First-principles data

an isolated pair of neutral Si and Kr atoms (lowest electronic state found) was studied in scalar-relativistic r2SCAN, where its energy of the highest occupied orbital at an internuclear distance of 1.8 Å equals -3.87 eV, its energy of the highest occupied orbital at an internuclear distance of 2 Å equals -4.05 eV, its energy of the highest occupied orbital at an internuclear distance of 2.2 Å equals -4.19 eV, its energy of the highest occupied orbital at an internuclear distance of 2.4 Å equals -4.33 eV, its energy of the highest occupied orbital at an internuclear distance of 2.6 Å equals -4.45 eV and its energy of the highest occupied orbital at an internuclear distance of 2.8 Å equals -4.56 eV.

the nitrogen–copper neutral-atom pair in isolation (in the lowest electronic state located) was studied in scalar-relativistic r2SCAN, where its energy of the highest occupied orbital at an internuclear distance of 0.125 Å equals -8.16 eV, its energy of the highest occupied orbital at an internuclear distance of 0.15 Å equals -7.65 eV, its energy of the highest occupied orbital at an internuclear distance of 0.2 Å equals -7.13 eV, its energy of the highest occupied orbital at an internuclear distance of 0.25 Å equals -7.17 eV, its energy of the highest occupied orbital at an internuclear distance of 0.3 Å equals -7.32 eV and its energy of the highest occupied orbital at an internuclear distance of 0.35 Å equals -7.43 eV.

the palladium–silver neutral-atom pair in isolation (in the lowest electronic state located) was studied in scalar-relativistic r2SCAN, where its energy of the highest occupied orbital at an internuclear distance of 0.35 Å equals -4.83 eV, its energy of the highest occupied orbital at an internuclear distance of 0.4 Å equals -5.23 eV, its energy of the highest occupied orbital at an internuclear distance of 0.45 Å equals -4.53 eV, its energy of the highest occupied orbital at an internuclear distance of 0.5 Å equals -5.64 eV, its energy of the highest occupied orbital at an internuclear distance of 0.6 Å equals -5.18 eV and its energy of the highest occupied orbital at an internuclear distance of 0.7 Å equals -5.60 eV.

the arsenic–silver neutral-atom pair in isolation (in the lowest electronic state located) was studied in scalar-relativistic r2SCAN, where its energy of the highest occupied orbital at an internuclear distance of 0.3 Å equals -6.11 eV, its energy of the highest occupied orbital at an internuclear distance of 0.4 Å equals -3.81 eV, its energy of the highest occupied orbital at an internuclear distance of 0.45 Å equals -6.36 eV, its energy of the highest occupied orbital at an internuclear distance of 0.5 Å equals -6.75 eV, its energy of the highest occupied orbital at an internuclear distance of 0.6 Å equals -6.03 eV and its energy of the highest occupied orbital at an internuclear distance of 0.7 Å equals -6.37 eV.

the nitrogen–aluminum neutral-atom pair in isolation (in the lowest electronic state located) was studied in scalar-relativistic r2SCAN, where its energy of the highest occupied orbital at an internuclear distance of 0.3 Å equals -8.52 eV, its energy of the highest occupied orbital at an internuclear distance of 0.35 Å equals -7.63 eV, its energy of the highest occupied orbital at an internuclear distance of 0.4 Å equals -6.78 eV, its energy of the highest occupied orbital at an internuclear distance of 0.45 Å equals -6.20 eV, its energy of the highest occupied orbital at an internuclear distance of 0.5 Å equals -5.87 eV and its energy of the highest occupied orbital at an internuclear distance of 0.6 Å equals -5.66 eV.

an isolated neutral Tl–Tl atom pair (in the lowest electronic state located) was studied in scalar-relativistic r2SCAN, where its energy of the highest occupied orbital at an internuclear distance of 1.6 Å equals -5.23 eV, its energy of the highest occupied orbital at an internuclear distance of 1.8 Å equals -4.82 eV, its energy of the highest occupied orbital at an internuclear distance of 2 Å equals -4.53 eV, its energy of the highest occupied orbital at an internuclear distance of 2.2 Å equals -4.30 eV, its energy of the highest occupied orbital at an internuclear distance of 2.4 Å equals -4.10 eV and its energy of the highest occupied orbital at an internuclear distance of 2.6 Å equals -3.92 eV.

Within scalar-relativistic r2SCAN, an isolated pair of neutral H and Cu atoms (lowest electronic state found) is found to have an energy of the highest occupied orbital at an internuclear distance of 0.05 Å of -6.03 eV, an energy of the highest occupied orbital at an internuclear distance of 0.07 Å of -6.00 eV, an energy of the highest occupied orbital at an internuclear distance of 0.1 Å of -5.96 eV, an energy of the highest occupied orbital at an internuclear distance of 0.125 Å of -5.94 eV, an energy of the highest occupied orbital at an internuclear distance of 0.15 Å of -5.93 eV and an energy of the highest occupied orbital at an internuclear distance of 0.2 Å of -5.95 eV.

the strontium–gold neutral-atom pair in isolation (in the lowest electronic state located) was studied in scalar-relativistic r2SCAN, where its energy of the highest occupied orbital at an internuclear distance of 0.35 Å equals -4.61 eV, its energy of the highest occupied orbital at an internuclear distance of 0.4 Å equals -3.09 eV, its energy of the highest occupied orbital at an internuclear distance of 0.45 Å equals -2.32 eV, its energy of the highest occupied orbital at an internuclear distance of 0.5 Å equals -2.75 eV, its energy of the highest occupied orbital at an internuclear distance of 0.6 Å equals -3.32 eV and its energy of the highest occupied orbital at an internuclear distance of 0.7 Å equals -3.02 eV.